We ran r2SCAN on Ca2BiVO6 [Cmc21] and found that its formation energy per atom is -2.70 eV per atom.

We ran r2SCAN on BaGa2O4 [P21] and found that its total magnetic moment per atom is 0.00 μB per atom.